According to r2SCAN on HSE06 geometries, Au incorporated on the Al sublattice in wurtzite AlN (charge +1, spin 3/2, about C3v symmetry) has a total spin population on the Al atoms of 0.08 electrons, a total spin population on the Au atoms of 0.81 electrons and a total spin population on the N atoms of 2.11 electrons.

According to PBEsol on HSE06 geometries, La incorporated on the Al sublattice next to an interstitial Cu atom in alpha-Al2O3 in R-3c (charge +3, spin 1, about C1 symmetry) has a total spin population on the Al atoms of 0.01 electrons, a total spin population on the Cu atoms of 0.87 electrons, a total spin population on the La atoms of 0.01 electrons and a total spin population on the O atoms of 1.12 electrons.